InTi2Mo (#123)
functional: PET-OMat-S (machine-learned potential)
lowest zone-center optical phonon frequency (negative if imaginary): 125.0 1/cm

TiVTaC3 (#44)
functional: DFT (PBEsol)
N(E) within ~0.2 eV of E_F: 0.383 states/eV per atom
G_VRH: 218.4 GPa
aggregate Young's modulus Y (VRH): 530.1 GPa
Drude ħω_p (rms average over x, y and z): 5.347 eV
bulk resistivity × MFP, directional mean: 9.600 10⁻¹⁶ Ω m²
Voigt-Reuss-Hill Poisson ratio ν_VRH: 0.214

CuInAg (#11)
functional: DFT-LDA
N(E) within ~0.2 eV of E_F: 0.253 states/eV per atom

Hf6W3Pd2Au (#65)
functional: r2SCAN meta-GGA
mean separation ⟨d⟩ between gold and its 8 closest neighbors: 2.928 angstrom